Computed values

| crystal | symmetry | case | theory | remark | result |
|---|---|---|---|---|---|
| Mg2Y3CrS8 | R-3m | - | DFT-r2SCAN | - | calculated width of the largest electronic gap close to EF 1.457 eV; calculated occupied-unoccupied gap 1.457 eV |
| MgZnSc4Se8 | F-43m | - | PET-MAD-S 1.6 (machine-learned potential) | - | formation energy -1.75 eV atom⁻¹ |
| CsAlCl4(100) surface | Pnma | film thickness 17.5 Å | r2SCAN+rVV10 | - | EA 1.11 eV |
| In2AsSb | P1 | - | DFT-r2SCAN | - | a-axis length 4.471 Å; lattice parameter b 7.757 Å; c-axis length 7.772 Å |
| CaSn2S3 | I4/mmm | (110) surface, 5.7 Å film | DFT-r2SCAN | - | EA 2.44 eV |
| La2GeMoO8 | I-4 | point defect In_Ge, 1 of 5 replaced | RS-DDH | doubtful: the run may have ended in a false, metastable or unconverged electronic or spin state | calculated width of the largest electronic gap close to EF 3.658 eV; calculated occupied-unoccupied gap 0.000 eV; maximum spin magnetic moment on a single atom 0.180 μB |
| CoTeO3(001) surface | Pnma | film thickness 10.5 Å | DFT-PBEsol | not the ground state | EA 4.50 eV |
| Y2Co3Ge | R-3m | point defect Sc_Y, 1 of 8 replaced | MACE-MPA-0 (machine-learned potential) | - | substitutional energy -0.36 eV |